With RPBE, we obtain for a single W atom adsorbed on Cu(111) (remark: the same calculation in r2SCAN+rVV10 missed its lab check on metal adatoms) an adatom binding energy relative to the free atom (negative = bound) of -2.616 eV.

With RPBE, we obtain for a single Nb adatom on Ru(0001) (remark: the same calculation in r2SCAN+rVV10 missed its lab check on metal adatoms) an adatom binding energy relative to the free atom (negative = bound) of -6.393 eV.